Simulation summary

When IrFeZrHf (space group No. 216) is calculated with r²SCAN, the formation energy per atom is -0.60 eV per atom.
We ran r²SCAN on CaMg2Ni (space group Cmcm) and found that its formation energy per atom is -0.10 eV per atom.
When CoTiGe (space group No. 189) is calculated with r²SCAN, the formation energy per atom is -0.57 eV per atom.
When Sc4Fe2Ga5 (space group P2/m) is calculated with r²SCAN, the formation energy per atom is -0.39 eV per atom.
When CsAlBr4 (cesium tetrabromoaluminate) (space group No. 62) is calculated with r2SCAN+rVV10, the formation energy per atom is -1.63 eV per atom.
We ran r2SCAN+U on CaCuSiO4·H2O (space group No. 14) and found that its formation energy per atom is -2.18 eV per atom.
We ran r²SCAN on MgFeRuP2 (space group I-4m2) and found that its formation energy per atom is -0.55 eV per atom.
When Ba4As2O (space group I4mm) is calculated with r2SCAN+rVV10, the formation energy per atom is -1.81 eV per atom.